Computed values

We ran r²SCAN on ErPt5Al2 (space group I4/mmm, no. 139) and found that its G-modulus is 79 GPa and its E is 208 GPa. We ran r²SCAN on Hf3C2S2 (space group R-3m, no. 166) and found that its G-modulus is 49 GPa and its E is 119 GPa.